DFT (PBEsol) predicts that Hf substituting for V (5-fold site) in NaV3O8 (P21/m) (16.7% Hf) has a cell parameter a of 7.415 Å, a unit-cell parameter b of 3.639 Å, a lattice parameter c of 12.32 Å, a mean distance between the dopant and its 5 nearest neighbours of 2.020 Å and a change in average atomic volume of 4.484 %.
r2SCAN meta-GGA gives ordered Mg0.5Zn0.5Bi2O6 (Pm) a formation energy per atom of -1.09 eV/atom.
rigid-ion Morse (force field) gives the (110) surface plane of rutile (TiO2) (12.9 Å thin film) a surface energy σ of 1.65 J/m2. Experiment gives TiO2 (rutile, P42/mnm) a mean surface energy of 2.2 J/m² (anhydrous surface).
optB88-vdW gives C(N) in Si2N2O (Cmc2_1) (substitution level 1/12) (remark: doubtful: it includes the strain energy of another functional's geometry) a substitutional energy of 3.94 eV.